Calculated properties

r²SCAN+rVV10 gives Cs4Ge2BrCl7 (Cm) a formation enthalpy of -1.75 eV/atom.